Computed values

With PBEsol, we obtain for Ag₃Co₄ (R3̄m) (+0.75% uniaxial strain along [11-20]) a net magnetic moment of 0.96 μB per atom. With r2SCAN, we obtain for V₂CaO₆ (P3̄1m) a formation energy of -2.77 eV per atom. In the lab, V2CaO6 (C2/m) shows a formation enthalpy of -2329.3 kJ/mol (single crystal, 298 K). Calculations on CH₇N₃O₃ (P2₁/c) with MACE-MPA-0+D3(BJ) (machine-learned potential) (remark: doubtful: it relaxed to a cell whose proportions differ from the given one's by over 8%) yield a volume of 8.9 Å³ per atom. Calculations on Sn₄V (I4̄2m) (-1% uniaxial strain along [100]) with PBEsol+DMFT yield a largest lasting moment of a d shell in the paramagnet of 0.883 μB, a largest instantaneous moment of a d shell of 2.123 μB and a mass enhancement of the quasiparticles of 1.629. With r2SCAN, we obtain for NbLuSe₄ (C2/c) (+0.5% biaxial strain in the (001) plane) (remark: doubtful: the cell may not be fully relaxed) a shortest distance from Se to its first shell of neighbours of 2.441 Å and a longest distance from Se to its first shell of neighbours of 2.982 Å. Calculations on AlCu₃Ag₄ (I4/mmm) with HSE06 yield a computed band gap of 0.00 eV. Calculations on Mo₂ZrSe₄Te₂ (P3m1) with r²SCAN+rVV10 yield a formation energy of -0.62 eV per atom. Calculations on In₂ZnNb₃ (P4/mmm) with PBEsol yield a density of states within about 0.2 eV of the Fermi level of 0.433 states/eV per atom.